DFT results

## iron ruthenium silicide Fe4RuSi7 (I4/mmm), two solute atoms near each other
hybrid DFT (HSE06) results
D(E) averaged from about 0.4 eV below to about 0.4 eV above E_F: 0.126 states/eV per atom

## zirconium ruthenium telluride Zr6RuTe2 (P31m), Cl_Te center, on 1 of 6 sublattice sites
DFT (r2SCAN) results
D(E) averaged from about 0.4 eV below to about 0.4 eV above E_F: 0.754 states/eV per atom

## CaAg2IrF8 (P2/m), neutral Ag vacancy, 36-atom cell
DFT (r2SCAN) results
D(E) averaged from about 0.4 eV below to about 0.4 eV above E_F: 0.321 states/eV per atom
spin polarisation of the electronic states near the Fermi level: -60.71 %
net spin magnetic moment per cell: 3.999 μ_B
maximum local spin moment: 0.575 μ_B

## C54 TiSi2 (Fddd), Li substituting for Ti, 25% Li
r2SCAN+D3(BJ)-ATM results
D(E) averaged from about 0.4 eV below to about 0.4 eV above E_F: 0.352 states/eV per atom